{"compound": "CH3C(C)CHC(C)CH2/Ru(0001) adsorption system", "method": "optB88-vdW//rev-vdW-DF2", "remark": "the same calculation in rev-vdW-DF2 missed its lab check", "energy of formation from CH4(g) and H2(g) [eV]": 5.56}